First-principles data

According to HSE06, Gd2CCl(11-20) (R-3m, No. 166) (5.5-Å-thick slab) has a work function of 2.78 eV.
At the r2SCAN level, a (100)-oriented surface of rubidium potassium platinum oxide (RbK2PtO4) (I-4m2, No. 119) (12.7-Å-thick slab) shows a work function of 4.54 eV.
At the HSEsol level, a (11-20)-oriented surface of vanadium boride (VB3) (R-3m, No. 166) (5.8-Å-thick slab) shows a work function of 4.92 eV.
At the r2SCAN level, the (110) surface of Mn3Co (P4/mmm) (7.9 Å film) (remark: doubtful) shows a work function of 4.41 eV.
At the r2SCAN level, a (10-10)-oriented surface of La-Pd-In-Al compound La2Pd4InAl (P-3m1, No. 164) (7.8-Å-thick slab) shows a work function of 3.29 eV.
According to HSE06, a (11-20)-oriented surface of Nb-Ru compound Nb2Ru (P-3m1, No. 164) (4.5-Å-thick slab) has a work function of 4.36 eV.
According to HSE06, a (110)-oriented surface of Sc-Cu-Sn compound Sc2Cu2Sn (Cmmm, No. 65) (7.9-Å-thick slab) has a work function of 3.25 eV.
According to r2SCAN+D3(BJ), the (101) surface of Zr3NbPd2 (P4/mmm) (12.7 Å film) has a work function of 3.89 eV.
At the HSE06 level, ordered InAs0.4Sb0.6(11-20) (R-3m, No. 166) (8.2-Å-thick slab) shows a work function of 4.65 eV.
At the PBEsol level, a (110)-oriented surface of Li-Ta-Co-Al compound LiTaCoAl (F-43m, No. 216) (12.5-Å-thick slab) shows a work function of 3.56 eV.
At the r2SCAN level, a (100)-oriented surface of nickel zirconium germanide (Ni2ZrGe2) (I4/mmm, No. 139) (3.8-Å-thick slab) shows a work function of 4.46 eV.
At the LDA level, a (100) film of YMnPdSi2 (about 8 Å thick, with Fe for the outermost Mn) (remark: doubtful: the run may have ended in a false, metastable or unconverged electronic or spin state) shows a work function of 4.12 eV.